Formula & Symmetry & Case & Method & Result \\
\hline
Mo1 Re1 Te4 & P-6m2 & at 2 GPa & SCAN & density of states within about 0.2 eV of the Fermi energy 0.590 states/eV per atom \\
zinc(II) oxide & P42/mnm & ε_biax = +1% in the (001) plane, all other strains zero & DFT (PBE) & strain energy E_s 1.658 meV per atom; avg. in-plane stress (+ = tension) 2.294 GPa \\